{"formula": "Cr8InCu7O32", "sg": "#2", "xc": "r2SCANh", "largest site-resolved magnetic moment [μ_B]": 0.70, "saturation magnetization [T]": 0.12}